First-principles data

| formula | case | functional | remark | result |
|---|---|---|---|---|
| gas-phase abstraction Ir(EtCp)(cod) + OH → Ir(cyclo[CH2CH2CHCHCH2CHCHCH])(EtCp) + H2O | cod: 1,5-cyclooctadiene | ωB97X-D3(BJ) | - | C-H distance (reacting bond in the first reactant) 1.10 Å; C-H Mayer bond order (reacting bond in the first reactant) 0.94; Hirshfeld charge on the Ir in the first reactant 0.19 e; Hirshfeld charge on the C at the reaction site in the first reactant -0.08 e |
| gaseous (bis(trimethylsilyl)amido)diethylindium (InEt2(hmds)) | C atom (bonded to 3 H and C; one of 2 alike), isolated-molecule calculation | r²SCAN+rVV10 | - | bond length C-H 1.09 Å; bond length C-C 1.52 Å |
| first intermediate in the aqueous cleavage of the B-N bond of B(OH)2-NHSiH3 (a cluster model of SiBN) by water | 3 further explicit waters, in pure water, associative path; at this point: adduct | ωB97M-V/SMD//B3LYP-D4 | - | B-N Wiberg bond order (bond to the leaving group) 0.84; intrinsic atomic orbital charge on the central B 0.85 e; intrinsic atomic orbital charge on the leaving N -1.04 e |
| bare (100)-oriented silicon surface with asymmetric dimers in a primitive (2×2) pattern | C atom (in C2H6N; bonded to 3 H and N; one of 2 alike) of the adsorbed product of the step HfCp(NMe2)3 → Hf(C5H5)(NMe2)2* + NMe2*, surface concentration Γ = 0.85 nm⁻² | r²SCAN+rVV10 | the product may have lower forms | shortest bond length C-H 1.09 Å; longest bond length C-H 1.10 Å; bond length C-N 1.46 Å; height above the adsorbate-free surface's top heavy atom 2.5 Å |